First-principles data

quartz (silicon dioxide) [P3221, No. 154], (0001) facet, 7.3-Å-thick slab
functional: r2SCAN
ionization potential: 8.77 eV
experiment: SiO2 (amorphous): ionisation energy 9.4 eV

Pt2TiS2Se4, 2D slab
functional: PBE
remark: doubtful
ionization potential: 5.43 eV

rock-salt caesium chloride [Fm-3m, No. 225], (110) facet, 4.9-Å-thick slab
functional: r2SCAN+rVV10
ionization potential: 5.96 eV
experiment: CsCl (Pm-3m): ionisation energy 7.71 eV (photoelectric threshold)

ZnGeN2 [P21/c], (010) surface, 12.7 Å film
functional: PBEsol
ionization potential: 5.91 eV